First-principles data

PBEsol predicts that cubic LiCoNiGe in F-43m has a DOS near EF (about ±0.4 eV) of 0.539 states/eV per atom, a largest normal-mode wavenumber at the simulation cell's Brillouin-zone center of 492.9 cm⁻¹ and a mixing enthalpy with respect to Fm-3m LiCo2Ge and Fm-3m LiNi2Ge of -3.023 meV/atom.
PBEsol predicts that tetragonal Nb2MoAu2 in I4/mmm has a basal-plane ρλ of 17.77 10⁻¹⁶ Ω m², a ρλ along the c-axis of 12.63 10⁻¹⁶ Ω m², a Voigt-Reuss-Hill Poisson ratio ν_VRH of 0.346, a longitudinal sound speed in the polycrystalline material of 4.828 km/s, an aggregate shear-wave velocity VS of 2.342 km/s and a ΘD (elastic) of 306.2 K.
PBEsol gives tetragonal Ag4TiTe4 in I-42m (ε_biax = -3% in the (110) plane) (remark: doubtful) a direction-averaged optical dielectric constant of 11.52 and a mean long-wavelength refractive index of 3.393.
optB88-vdW predicts that rhombohedral InGa2Al2As5 in R3m has an effective mass of electrons of 0.04 mₑ.